First-principles data

Compound  System  Method  Remark  Reverse activation barrier from the separately adsorbed products [eV]  Energy of the transition state relative to the gas-phase reactant [eV]  Energy of the transition state less that on the clean surface, both relative to the gas [eV]
HCOOH* → HCO* + OH* on CH2CHCH2-precovered Mo(110) (2.7 CH2CHCH2/nm²)  1.12 nm² cell  rev-vdW-DF2  this method missed its lab check on clean surfaces' barriers  1.78  -1.19  0.25